Compound, System, Functional, Remark, ¹⁷O QCC (C_Q) [MHz], Quadrupolar asymmetry
a-InGaZnO4 model prepared by cooling at 3 K/ps, "O atom (bonded to 2 In, 1 Ga and 1 Zn; 3.06 Å from the defect) at interstitial H (charge +1; as a hydroxyl; nearest metals Zn at 2.4 Å, In at 2.6 Å, In at 2.7 Å, In at 2.8 Å and In at 2.8 Å)", r2SCAN, such values missed their lab check; a learned potential made the glass, -2.68, 0.55